La3Ru8B6 (space group Fmmm), r2SCAN structure, axes a < b < c | LAK | mean Fermi velocity 2.86 ×10⁵ m/s
amorphous InGaZnO4 (cooled at 3 K/ps), O atom (bonded to 2 In and 2 Zn; 4.00 Å from the defect) at an O vacancy holding two H (charge +2; as one H on metal and a hydroxyl; the missing O was bonded to 3 Ga; nearest metals Ga at 1.6 Å, Ga at 2.1 Å, Ga at 2.7 Å, Ga at 2.9 Å and In at 3.4 Å) | LAK on r²SCAN geometries (remark: such values missed their lab check; a learned potential made the glass; includes a lasting rearrangement of the glass) | quadrupole coupling C_Q of ¹⁷O -1.97 MHz
gas-phase reaction ZrCp2Cl2 + H2O → ZrCp2Cl(OH) + HCl | r²SCAN-D4//PBE0-D3(BJ) (remark: not checked against measurements; the saddle lies below the separated products; the barrier from the reactants' complex may be much higher) | activation enthalpy at 298 K (one step, from separated reactants) 17.8 kJ/mol
tetragonal CuAl2 (space group I4/mcm, tetragonal), site-exchange disorder, long-range order parameter S = -0.01, with 1 fully ordered and 0 fully disordered | PBEsol (remark: the lattice partly rebuilt itself on relaxing; a cell changed shape, which a film might not allow) | typical distance from Cu to the nearest Cu 2.51 Å | typical distance from Cu to the nearest Al 2.47 Å | typical distance from Al to the nearest Al 2.68 Å
hydroxylated monoclinic ZrO2(-111) with 4.5 bridging OH nm⁻², reaction O-H* + MoCl5 → O-MoCl4* + HCl at a full inhibitor layer of butanethiol (bound by BuSH + OH* → C4H9S* + H2O; 3.0 per nm²), less one molecule per cell,, 1.33 nm² periodic slab, gas held at 10 Pa | transition-state theory on HSE06-D3(BJ)//r²SCAN+rVV10 (remark: not checked against measurements; from a constrained structure, not a true saddle; the true top may be higher; with estimated vibrations) | log10 of the net rate per site in s⁻¹, ignoring competing reactions (250 °C) -1.5 | log10 of the net rate per site in s⁻¹, ignoring competing reactions (400 °C) 1.8 | log10 of the net rate per site in s⁻¹, ignoring competing reactions (550 °C) 3.7
one Cu atom on a free-standing octahedral (1T) HfS2 monolayer missing one S atom from the upper face and a nearest S atom from the lower face | rev-vdW-DF2 on r²SCAN+rVV10 geometries (remark: not checked against measurements) | barrier to pass through the sheet from where it lands 0.81 eV
reaction Ti(cyclo[CCHCHCHCH])* → Ti* + cyclo[CCHCHCHCH]* on Si-terminated C54-TiSi2(111) precovered with 2.2 Ti(Cp) per nm², 1.82 nm² surface supercell | rev-vdW-DF2 (remark: this method missed its lab check on clean surfaces' barriers; the program warned about an electronic state; only an estimate, as no saddle converged) | reverse activation barrier from the separately adsorbed products 0.32 eV
alpha-Al2O3, interstitial hydrogen adjacent to the oxygen vacancy, charge state -1 | r²SCAN (remark: such values missed their lab check, which had only other elements) | initial-state Al 2p binding-energy shift from the perfect crystal (one atom 3.7 Å from the defect's centre) -0.66 eV
first transition state in the aqueous cleavage of the Si-N bond of Si(OSiH3)2(OH)-NHSiH3 (a cluster model of silicon oxynitride) by water (helped by H3PO4), 3 further explicit waters, etchant at 1 mol/L, associative path; at this point: Si-O forms | ωB97M-V/SMD//B3LYP-D4 | Si-N Wiberg bond order (bond to the leaving group) 0.51 | intrinsic atomic orbital charge on the central Si 1.88 e | intrinsic atomic orbital charge on the leaving N -0.95 e | Si-O Wiberg bond order (forming bond) 0.20
amorphous HfO2 film between (110)-oriented tungsten electrodes, Hf atom (bonded to 4 O at 1.99 to 2.44 Å and 3 W at 2.92 to 3.69 Å; 2.7 Å into the amorphous HfO2 from the electrode's outer plane) in a stack | LAK ΔSCF on r²SCAN geometries (remark: atoms' shifts narrowly missed their lab check; one small model of the interface; the stack has a lower, rebuilt form; a final state screened by an electron from the metal, up to 1 eV under the poorly screened one; the oxide's binding energies are probably too high) | difference of the Hf 4f binding energy from that of gaseous HfF4 (the solid's counted from the Fermi level, and the gas's from the vacuum level) -9.16 eV
Pt on Ta's site in amorphous Ta36Si14N50, mean over sites | PBEsol on r²SCAN geometries (remark: not checked against measurements; a learned potential made the glass; the glass settled further at some sites; only 1 site gave a value; sites were chosen for an easy hop of the host's atom) | barrier to hop into a neighbouring Ta vacancy 1.44 eV
amorphous In-Ga-O with In:Ga = 1:2, Ga atom (neighbours O at 1.85, 1.87 and 1.89 Å; nearest metal In at 2.91 Å; 1.8 Å from the defect) with the most spin in its sphere at an O vacancy (charge +1; the missing O was bonded to 1 In and 2 Ga; nearest metals Ga at 1.8 Å, Ga at 2.0 Å, In at 2.3 Å, In at 3.3 Å and Ga at 3.5 Å) | LAK on r²SCAN geometries (remark: a learned potential made the glass; it may ionize in a larger cell; this form is never the stable one in HSE06) | net s spin on the atom (in its PAW sphere) 0.131 electrons | net p spin on the atom (in its PAW sphere) 0.096 electrons | net d spin on the atom (in its PAW sphere) -0.001 electrons
amorphous indium gallium zinc oxide with an atomic ratio of In:Ga:Zn = 5:1:6, O atom (bonded to 2 In and 2 Zn at 2.03 to 2.18 Å), sample 3, generated by quenching, no defect introduced | HSE06 on r²SCAN geometries (remark: such values missed their lab check; a learned potential made the glass) | quadrupole coupling C_Q of ¹⁷O 3.24 MHz
SiMe3(NMe2) adsorbed on bare TiN(100), adsorbed without dissociation, 0.86/nm² | r²SCAN+rVV10 (remark: this method missed its lab check) | adsorption energy (negative if bound) -1.21 eV
clean GaAs(001)-c(4×4)α surface, reaction Al(CH3)3(g) → Al(CH3)2* + CH3* (dissociative adsorption; Al(CH3)2 goes to the As atom and CH3 to the Ga atom) at the two atoms of one dimer (bare Ga and bare As), dimer in the middle position of its block, in-plane cell area 1.28 nm² | rev-vdW-DF2//r²SCAN+rVV10 (remark: r2SCAN+rVV10 missed its lab check on barriers) | activation barrier (from the adsorbed state) 0.05 eV | transition-state energy (relative to the separated reactants) -0.65 eV | reverse barrier 0.38 eV | overall barrier (largest rise from any state to a later one) 0.05 eV
amorphous In-Zn oxide (In:Zn = 1:1), O atom (bonded to 2 In and 2 Zn; 2.65 Å from the defect) at interstitial H (charge -1; as H on metal; nearest metals Zn at 1.6 Å, Zn at 1.8 Å, In at 2.6 Å, In at 2.8 Å and Zn at 3.2 Å) | r²SCAN (remark: such values missed their lab check; a learned potential made the glass; usually not the lowest form at this charge; includes a lasting rearrangement of the glass) | quadrupole coupling C_Q of ¹⁷O 0.91 MHz | field-gradient asymmetry η 0.81